| Formula | Symmetry | System | Functional | Remark | Result |
|---|---|---|---|---|---|
| NiAs-type nickel(II) sulfide | - | $\mathrm{Cu_{Ni}}$ center, x_Cu = 16.7% | DFT-LDA | - | density of states within about 0.4 eV of the Fermi level 0.649 states/eV per atom |
| CuZnAl$_{4}$(100) | I422 | d$_{slab}$ = 12.4 Å | DFT (PBEsol) | doubtful: it includes the strain energy of another functional's geometry | surface energy 1.21 J/m² |
| HfZr2N3 | C2/m | (100) surface, 6.9 Å film | DFT (PBE) | - | surface energy 1.40 J/m² |
| Al7Te10 | R32 | - | PBEsol0 | - | calculated widest gap near the Fermi level 2.935 eV; calculated gap between filled and empty levels 2.935 eV |
| CdZn$_{2}$Te$_{3}$(100) | I$\bar{4}$m2 | d$_{slab}$ = 6.6 Å | HSE06@PBE | - | calculated band gap 2.17 eV |
| RuNiAl$_{6}$ | P$\bar{6}$m2 | - | DFT-LDA | without LO-TO splitting | highest zone-center phonon 416 cm⁻¹ |
| magnesium metagermanate | R32 | - | DFT (PBE) | - | electron effective mass 0.29 electron masses |
| HfTi2VO8 | Cm | - | DFT (PBE) | - | formation energy -2.99 eV per atom |
| full-Heusler NbFe$_{2}$Al(110) | - | d$_{slab}$ = 10.5 Å | DFT (PBE) | doubtful | surface energy 2.65 J/m² |
| zircon-type scandium arsenate | - | - | DFT (r2SCAN) | - | highest zone-centre vibration of the computed cell 912.5 cm⁻¹ |
| PtNiSi$_{2}$(100) | Pmn2$_{1}$ | d$_{slab}$ = 7.0 Å | RPBE | - | work function 4.73 eV |
| NiCuAl2 | P4/mmm | - | SevenNet-0 (machine-learned potential) | doubtful: it relaxed to a cell whose proportions differ from the given one's by over 8% | lowest optical phonon at the zone centre (negative if imaginary) 70.81 cm⁻¹ |